Simulation summary

formula	space group	functional	result
Y2PtAl8	P4/mmm	r2SCAN meta-GGA	states at Fermi level with spin-orbit coupling 0.27 per eV per atom; cohesive energy with spin-orbit coupling 4.41 eV/atom
La₆Pt₅Cu	P-1	r2SCAN meta-GGA	states at Fermi level with spin-orbit coupling 0.62 per eV per atom; cohesive energy with spin-orbit coupling 5.35 eV/atom
Sc₈SnSb₅	I-4	r2SCAN meta-GGA	states at Fermi level with spin-orbit coupling 0.46 per eV per atom
V₄MoPt₅	P4/mmm	r2SCAN meta-GGA	states at Fermi level with spin-orbit coupling 0.81 per eV per atom
CsYb3Se4	P63/mmc	r2SCAN+rVV10	states at Fermi level with spin-orbit coupling 1.40 per eV per atom
Ca₂Sc₂CBi₂	I4/mmm	r2SCAN meta-GGA	states at Fermi level with spin-orbit coupling 0.05 per eV per atom
Sr₂Sb	I4/mmm	r2SCAN+rVV10	states at Fermi level with spin-orbit coupling 0.27 per eV per atom
Cu3Au4Al2	C2/m	r2SCAN meta-GGA	states at Fermi level with spin-orbit coupling 0.27 per eV per atom
Mg3CuAu12	P4/mmm	r2SCAN meta-GGA	states at Fermi level with spin-orbit coupling 0.33 per eV per atom
Ti₆TaCo₅	Immm	r2SCAN meta-GGA	states at Fermi level with spin-orbit coupling 0.58 per eV per atom; cohesive energy with spin-orbit coupling 5.13 eV/atom
La₂Au	C2/m	r2SCAN meta-GGA	states at Fermi level with spin-orbit coupling 0.86 per eV per atom
Mg4AgAu15	P4/mmm	r2SCAN meta-GGA	states at Fermi level with spin-orbit coupling 0.30 per eV per atom
Rh₂TiSn	I4/mmm	r2SCAN meta-GGA	states at Fermi level with spin-orbit coupling 0.36 per eV per atom
ScCd₂Sn	P4/mmm	r2SCAN meta-GGA	states at Fermi level with spin-orbit coupling 0.32 per eV per atom
La₂Cu₂Sn	Cmmm	r2SCAN meta-GGA	states at Fermi level with spin-orbit coupling 0.70 per eV per atom
Rb3U2PuO9	P-3m1	r2SCAN meta-GGA	states at Fermi level with spin-orbit coupling 0.74 per eV per atom
Ag₇Te₃S	Cm	r2SCAN meta-GGA	states at Fermi level with spin-orbit coupling 0.36 per eV per atom
Ba₅Pt₂Ge	I4/mcm	r2SCAN meta-GGA	states at Fermi level with spin-orbit coupling 0.73 per eV per atom
La₂RhIr₃Si₄	P-4m2	r2SCAN meta-GGA	states at Fermi level with spin-orbit coupling 0.37 per eV per atom; cohesive energy with spin-orbit coupling 6.19 eV/atom
Ta₆Mo	I4/mmm	r2SCAN meta-GGA	states at Fermi level with spin-orbit coupling 1.13 per eV per atom
La8RuRh2Pt	P2/m	r2SCAN meta-GGA	states at Fermi level with spin-orbit coupling 0.84 per eV per atom; cohesive energy with spin-orbit coupling 4.95 eV/atom
V2NiPt5	Pbam	r2SCAN meta-GGA	states at Fermi level with spin-orbit coupling 0.93 per eV per atom; cohesive energy with spin-orbit coupling 5.42 eV/atom
La₄SbSe₂S	Imma	r2SCAN+rVV10	states at Fermi level with spin-orbit coupling 0.52 per eV per atom
CrFe₂Pt₉	P4/mmm	r2SCAN meta-GGA	states at Fermi level with spin-orbit coupling 0.96 per eV per atom; cohesive energy with spin-orbit coupling 5.21 eV/atom